Formula; Case; Method; Remark; Result
the reaction Hf(N(CH3)2)3(NH3)* → Hf(HN(CH3)2)(N(CH3)2)2(NH2)* on Hf/N-terminated HfN(100); -; rev-vdW-DF2; this method missed its lab check; activation barrier relative to the adsorbed reactant 0.87 eV
surface reaction Ir(CH2CHCH2)3_ads → Ir(CH2CHCH2)2(CH2CCH2)_ads + H_ads on Ir(111) with 5.0 × 10¹⁴ cm⁻² of preadsorbed CH3C; lateral cell area: 1.61 nm²; r2SCAN+rVV10//rev-vdW-DF2; "the same calculation in rev-vdW-DF2 missed its lab check on clean surfaces' barriers; the barrier may be too low, as DFT didn't follow the whole path"; "activation barrier relative to the adsorbed reactant 0.36 eV; activation barrier for the back reaction starting from separately adsorbed products 2.68 eV"
reaction SiH2Cl2* → SiH2Cl* + Cl* on Si-terminated IrSi(011) (axes b < a < c) precovered with 4.4 PF3 per nm²; lateral cell area: 1.57 nm²; RPBE//rev-vdW-DF2; the reactant is unbound in this method, so this means little; activation barrier relative to the adsorbed reactant 1.98 eV
reaction Co(iPr-amd)2* → Co(CH3CH(CH3)NC(CH2)NCH(CH3)CH3)(iPr-amd)* + H* on Si-terminated CoSi2(111) precovered with 6.1 H per nm²; 1.49 nm² cell, iPr-amd: N,N'-diisopropylacetamidinate; RPBE//rev-vdW-DF2; "may be bound too weakly, as this method favours another spin; the reactant is unbound in this method, so this means little"; activation barrier relative to the adsorbed reactant 1.01 eV
cyclo[C(CH3)(SiH2)CHCHCHCH](ads) → cyclo[C(CH3)(SiH)CHCHCHCH](ads) + H(ads) on Si-terminated ZrSi2(021), axes ordered c < a < b; -; optB88-vdW//rev-vdW-DF2; "the same calculation in rev-vdW-DF2 missed its lab check; the barrier may be too low, as DFT didn't follow the whole path"; activation barrier relative to the adsorbed reactant 0.54 eV
the reaction CH2CH* → C2H2* + H* on Rh(100); -; rev-vdW-DF2; this method missed its lab check; activation barrier relative to the adsorbed reactant 0.10 eV
reaction Al(N(CH3)2)(C2H5)* → Al(N(CH3)2)* + C2H5* on Al-terminated D023-ZrAl3(110); -; r2SCAN+rVV10//rev-vdW-DF2; the same calculation in rev-vdW-DF2 missed its lab check; activation barrier relative to the adsorbed reactant 0.79 eV
decomposition of surface-bound SiF3CH3 to surface-bound SiF2CH3 and fluorine adatom on Pt(111); -; r2SCAN+rVV10//rev-vdW-DF2; the same calculation in rev-vdW-DF2 missed its lab check; "activation barrier relative to the adsorbed reactant 1.13 eV; energy of the activated complex relative to the reactant in the gas phase 0.69 eV"
Al(CH3)2Cl* → Al(CH3)2* + Cl* on Al/Sc-terminated Al3Sc(111) with 2.5 acac per nm²; 2.03 nm² cell, acac: acetylacetonate; r2SCAN+rVV10//rev-vdW-DF2; "the same calculation in rev-vdW-DF2 missed its lab check on clean surfaces' barriers; the barrier may be too high, as the path starts above the reactants' lowest state"; "activation barrier relative to the adsorbed reactant 1.00 eV; energy of the activated complex relative to the reactant in the gas phase -0.25 eV"
reaction Ru(CH2CHCHCH2)(PhEt)* → Ru(CH2CHCHCH)(PhEt)* + H* on Ru(0001) precovered with 7.5 O per nm²; 1.59 nm² cell, PhEt: ethylbenzene; r2SCAN+rVV10//rev-vdW-DF2; "the same calculation in rev-vdW-DF2 missed its lab check on clean surfaces' barriers; an adsorbate's ring lies on the surface, and has nearly left its metal; an adsorbed state may be short-lived; the barrier may be far too high, as the path may not begin at the reactant's lowest pose"; activation barrier relative to the adsorbed reactant 0.83 eV
the reaction Mo(acac)2* → Mo(acac)* + acac* on Mo(111); acac: acetylacetonate; RPBE//rev-vdW-DF2; an earlier saddle may be higher; activation barrier relative to the adsorbed reactant 0.37 eV
OH(a) → H(a) + O(a) dissociation step on the Al-terminated Ni2Al3(10-11) facet; -; r2SCAN+rVV10//rev-vdW-DF2; the same calculation in rev-vdW-DF2 missed its lab check; activation barrier relative to the adsorbed reactant 0.86 eV